First-principles data

1. Ni(dmap)2 adsorbed on Al/Ni-terminated NiAl(110) precovered with 7.3 CH3 per nm², 1.64 nm² cell, dmap: 1-dimethylamino-2-propoxide: rev-vdW-DF2 intra-adsorbate C–C bond length 1.52 Å, r_max(Ni–O), adsorbate-internal bonds 1.83 Å, intra-adsorbate C–O bond length 1.41 Å, r_max(Ni–N), adsorbate-internal bonds 1.94 Å, r_max(C–N), adsorbate-internal bonds 1.50 Å